Computed values

At the r²SCAN level, a L10 RhV(001) slab (outermost layer a half layer of Rh, subsurface V) shows a tensile surface stress averaged over directions of 2.3 N/m.
According to r²SCAN, the (111) surface of Mn2VAl (Fm-3m) (ending in half a plane of V over Mn) has a tensile surface stress averaged over directions of 0.0 N/m.
According to r²SCAN, an In3Rh2Ti3(10-10) slab (#189) (outermost layer a half layer of TiIn, subsurface In) has a tensile surface stress averaged over directions of 1.5 N/m.
According to r²SCAN, an AgPt5Si(100) slab (#123) (outermost layer a half layer of Pt2Ag, subsurface Pt3Si) has a tensile surface stress averaged over directions of 2.1 N/m.
According to r²SCAN+rVV10, a Sb2TeSe2(01-15) slab (#166) (outermost layer Se, subsurface Sb2Te) has a tensile surface stress averaged over directions of 0.0 N/m.
At the r²SCAN level, the (001) surface of Y2AlGe3 (Pnma) (ending in Y over Ge) shows a tensile surface stress averaged over directions of 2.5 N/m.
According to r²SCAN, a Zn2CaN2(10-11) slab (#164) (outermost layer Zn, subsurface N) has a tensile surface stress averaged over directions of 2.0 N/m.
According to r²SCAN, a Ti4GeSi3(014) slab (#11) (outermost layer GeSi3, subsurface 4 Ti) has a tensile surface stress averaged over directions of 2.2 N/m.